Calculated properties

crystal; case; method; remark; atoms-in-molecules (AIM) charge on the P undergoing attack [e]; Bader net atomic charge q(O) of the double-bond oxygen [e]; partial charge (Bader) on the molecule's O [e]; Bader effective charge of the H atom that undergoes transfer [e]
phosphosilicate glass (P/Si molar ratio 0.125, simulated as Si₃₂P₄O₇₄); reaction P=O + H2O → P(OH)-OH of one molecule with one P=O bond, at one 1.46 Å bond picked as typical, with the attacked P bonded to 4 O, and the double bond's O to 1 P, in the product; r2SCAN+rVV10; the glass is a bond-switching model; 3.77; -1.38; -1.41; 0.62